DFT results

Crystal & Case & Method & Remark & Result \\
\hline
SiH$_{2}$Cl$_{2}$/hydroxylated wz-ZnO(0001) with a bridging OH coverage of 5.6 nm⁻² & coverage 0.92 per nm², intact & rev-vdW-DF2//r2SCAN+rVV10 & not checked against measurements; the slab has an unscreened polarization field; at best metastable, as a reacted form is lower in r2SCAN+rVV10; a bond of the surface opens & adsorption energy (negative if bound) -1.51 eV \\
SiF3CH3 adsorbed on Ni-terminated δ-Ni2Si(100) (axes b < a < c) & - & optB88-vdW//rev-vdW-DF2 & the same calculation in rev-vdW-DF2 missed its lab check & adsorption energy E$_{ads}$ (negative = bound) -0.51 eV; formation energy w.r.t. CH$_{4}$(g) + SiH$_{4}$(g) + HF(g) + H$_{2}$(g) -4.53 eV \\
NiCp2 adsorbed on Si(100)-(2×1), with one OH and one H on each dimer, and every OH on the same side of the row & coverage 0.85 per nm², intact & rev-vdW-DF2//r2SCAN+rVV10 & not checked against measurements; at best metastable, as a reacted form is lower in r2SCAN+rVV10 & adsorption energy (negative if bound) -0.54 eV \\
thiophene adsorbed on 4H-SiC(0001), with one OH on each top Si atom & coverage 1.02 per nm², intact & HSE06-D3//r2SCAN+rVV10 & not checked against measurements; an idealized termination & adsorption energy (negative if bound) -0.44 eV \\
BI$_{3}$ on the (110) surface of molybdenum & - & optB88-vdW//rev-vdW-DF2 & the same calculation in rev-vdW-DF2 missed its lab check; some starts fell apart, so it may be short-lived & adsorption energy E$_{ads}$ (negative = bound) -1.49 eV; ΔE$_{f}$ (vs. HI(g), BH$_{3}$(g), H$_{2}$(g)) -3.18 eV \\
Ru(EtCp)2 adsorbed on Ru(0001) precovered with 3.8 NH per nm² & 1.59 nm² cell & optB88-vdW//rev-vdW-DF2 & the same calculation in rev-vdW-DF2 missed its lab check on clean surfaces & adsorption energy E$_{ads}$ (negative = bound) -1.05 eV; change in adsorbate binding energy from the clean surface (positive = weakened, negative = strengthened) 0.41 eV \\
bis(N,N'-diisopropylacetamidinato)iron adsorbed on hydroxylated α-Al2O3(0001), with 15.3 bridging OH per nm² & coverage 0.73 per nm², intact & rev-vdW-DF2//r2SCAN+rVV10 & not checked against measurements & adsorption energy (negative if bound) -1.06 eV \\
atomic O adsorbed on bare W(110) & coverage 0.88 per nm² & vdW-DF2 & the same calculation in r2SCAN+rVV10 missed its lab check & adsorption energy (negative if bound) -6.87 eV; adsorption energy E$_{ads}$, with ½ E(O$_{2}$) as the adsorbate reference -4.17 eV \\
SiCl$_{4}$ adsorbed on dehydrated a-SiO$_{2}$ with strained, exposed Si sites and a free OH density of 1.4 nm⁻² & coverage 0.69 per nm², intact & RPA@PBEsol//r2SCAN+rVV10 & not checked against measurements; one small patch, and a learned potential made the glass; the surface is metastable, as it has a lower form; at best metastable, as a reacted form is lower in r2SCAN+rVV10 & adsorption energy (negative if bound) -0.38 eV \\
Ta(N(CH3)2)5 adsorbed on N-terminated ε-TaN(10-11) & - & optB88-vdW//rev-vdW-DF2 & the same calculation in rev-vdW-DF2 missed its lab check; some starts fell apart, so it may be short-lived & adsorption energy E$_{ads}$ (negative = bound) -2.83 eV; formation energy referenced to solid Ta and gas-phase CH$_{4}$, NH$_{3}$ and H$_{2}$ 5.20 eV \\
atomic F adsorbed on Si-terminated tetragonal MoSi2(112) precovered with 12.1 F per nm² & 1.24 nm² cell & optB88-vdW//rev-vdW-DF2 & the same calculation in rev-vdW-DF2 missed its lab check on clean surfaces; the surface itself rearranges; the layer rearranges into a higher form than its reference, and a lower one may exist; may include a further rebuilding of the surface & adsorption energy E$_{ads}$ (negative = bound) -4.76 eV; change in adsorbate binding energy from the clean surface (positive = weakened, negative = strengthened) 0.83 eV \\
AlCl3 adsorbed on bare TaC(100) & coverage 0.78 per nm², intact & vdW-DF2 & the same calculation in r2SCAN+rVV10 missed its lab check; counts from the monomer, though the vapour can be largely dimers & adsorption energy (negative if bound) -2.00 eV \\
acetic acid adsorbed on β-Si3N4(0001) with 6.0 F and 6.0 NH per nm² & coverage 0.67 per nm², intact & rev-vdW-DF2//r2SCAN+rVV10 & not checked against measurements & adsorption energy (negative if bound) -0.59 eV \\
SiF$_{3}$I(ads) on CoSi(100) with Co/Si termination & - & RPBE//rev-vdW-DF2 & the same calculation in rev-vdW-DF2 missed its lab check & adsorption energy E$_{ads}$ (negative = bound) -0.04 eV; formation energy w.r.t. HF(g) + SiH$_{4}$(g) + HI(g) + H$_{2}$(g) -4.02 eV \\
aniline adsorbed on amorphous HfO2 with 6.7 OH per nm² & coverage 0.84 per nm², intact & ωB97M-V//r2SCAN+rVV10 & not checked against measurements; one small patch, and a learned potential made the glass & adsorption energy (negative if bound) -1.47 eV \\
CO$_{2}$/m-ZrO$_{2}$($\bar{1}$11) (clean surface) & coverage 0.75 per nm², intact & HSE06-D3//r2SCAN+rVV10 & - & adsorption energy (negative if bound) -1.40 eV \\
ZnCl$_{2}$ on the (111) surface of nickel & - & RPBE//rev-vdW-DF2 & the same calculation in rev-vdW-DF2 missed its lab check; some starts fell apart, so it may be short-lived & adsorption energy E$_{ads}$ (negative = bound) -0.55 eV; formation energy referenced to solid Zn and gas-phase HCl and H$_{2}$ -1.61 eV \\
Ir(EtCp)(chd) adsorbed on Ir(111) precovered with 5.6 NH per nm² & 1.61 nm² cell, chd: 1,3-cyclohexadiene & RPBE//rev-vdW-DF2 & the same calculation in rev-vdW-DF2 missed its lab check on clean surfaces; the layer has a lower arrangement that the search missed; the search may have missed a lower arrangement of the layer & adsorption energy E$_{ads}$ (negative = bound) 0.31 eV \\
iPrOH adsorbed on fluorinated β-Ga2O3(010), with 2.9 terminal F and 8.7 bridging F per nm² & coverage 0.73 per nm², intact & r2SCAN+rVV10 & not checked against measurements; the surface is metastable, as it has a lower form; a bond of the surface opens & adsorption energy (negative if bound) -2.03 eV \\
ZnEt2 adsorbed on bare NiSi(010), in the setting Pnma, whose b is the shortest axis & coverage 0.44 per nm², intact & rev-vdW-DF2 & not checked against measurements; the thin slab distorts; the surface is metastable, as it has a lower form; at best metastable, as a reacted form is lower in r2SCAN+rVV10 & adsorption energy (negative if bound) -1.13 eV \\
Si$_{0.5}$Ge$_{0.5}$(100)-(2×1) with H-capped dimers (one H per dimer atom) and adsorbed SiF$_{4}$ & coverage 0.82 per nm², intact & r2SCAN+rVV10 & not checked against measurements; one random arrangement of the alloy & adsorption energy (negative if bound) -0.26 eV \\
Pt(MeCp)Me3 adsorbed on bare TiN(111), ending in Ti & coverage 1.08 per nm², intact & r2SCAN+rVV10 & this method missed its lab check; partly dissociated, with a bond stretched by over 18%; the slab's magnetism is unchecked; the slab's magnetism is probably much exaggerated; at best metastable, as a reacted form is lower in r2SCAN+rVV10 & adsorption energy (negative if bound) -2.78 eV \\
O$_{3}$ adsorbate on a hydroxylated In$_{2}$O$_{3}$(111) surface (bixbyite structure) with a bridging OH coverage of 3.4 per nm² & coverage 0.56 per nm², intact & ωB97M-V//r2SCAN+rVV10 & not checked against measurements & adsorption energy (negative if bound) -0.30 eV \\
AlH2(iPr-amd) adsorbed on Al/Co-terminated CoAl(110) & iPr-amd: N,N'-diisopropylacetamidinate & rev-vdW-DF2 & this method missed its lab check & adsorption energy E$_{ads}$ (negative = bound) -3.93 eV; formation energy referenced to solid Al and gas-phase CH$_{4}$, NH$_{3}$ and H$_{2}$ 2.29 eV \\
CHF3 adsorbed on chlorinated rutile TiO2(110), with 2.6 terminal Cl and 2.6 bridging Cl per nm² & coverage 0.87 per nm², intact & ωB97M-V//r2SCAN+rVV10 & not checked against measurements; depends on the slab's thickness & adsorption energy (negative if bound) -0.69 eV \\
CH$_{3}$CH$_{2}$CH$_{3}$* on TiSi$_{2}$(131) (C54 phase, Si/Ti termination, cell with a < b < c) & - & rev-vdW-DF2 & this method missed its lab check & adsorption energy E$_{ads}$ (negative = bound) -0.68 eV; formation energy referenced to gas-phase CH$_{4}$ and H$_{2}$ 0.65 eV \\
NiCp(NO) adsorbed on Al/Ni-terminated NiAl(110) & - & rev-vdW-DF2 & this method missed its lab check & adsorption energy E$_{ads}$ (negative = bound) -2.10 eV; reaction energy of formation from solid nickel and the gases CH$_{4}$, NH$_{3}$, H$_{2}$O and H$_{2}$ 7.09 eV \\
chd adsorbed on Al-terminated Al3Ti(110) & chd: 1,3-cyclohexadiene & RPBE//rev-vdW-DF2 & the same calculation in rev-vdW-DF2 missed its lab check & adsorption energy E$_{ads}$ (negative = bound) 0.19 eV; formation energy referenced to gas-phase CH$_{4}$ and H$_{2}$ 7.45 eV \\
SiH$_{3}$Cl* on Si-terminated TiSi(210) (cell axes b < c < a) & - & optB88-vdW//rev-vdW-DF2 & the same calculation in rev-vdW-DF2 missed its lab check & adsorption energy E$_{ads}$ (negative = bound) -1.34 eV; ΔE$_{f}$ (vs. SiH$_{4}$(g), HCl(g), H$_{2}$(g)) -2.13 eV \\
C$_{2}$H$_{4}$ adsorbate on the clean (110) face of rutile-structured SnO$_{2}$ & coverage 0.78 per nm², intact & ωB97M-V//r2SCAN+rVV10 & depends on the slab's thickness & adsorption energy (negative if bound) -1.75 eV \\
SiH2Cl2 adsorbed on amorphous InGaZnO4 with 6.9 OH per nm² & coverage 0.86 per nm², intact & HSE06-D3//r2SCAN+rVV10 & not checked against measurements; one small patch, and a learned potential made the glass; the surface is metastable, as it has a lower form; at best metastable, as a reacted form is lower in r2SCAN+rVV10 & adsorption energy (negative if bound) -1.15 eV \\
AlMe3 adsorbed on bare bixbyite Y2O3(111) & coverage 0.52 per nm², intact & RPA@PBEsol//r2SCAN+rVV10 & not checked against measurements; counts from the monomer, though the vapour can be largely dimers & adsorption energy (negative if bound) -2.66 eV \\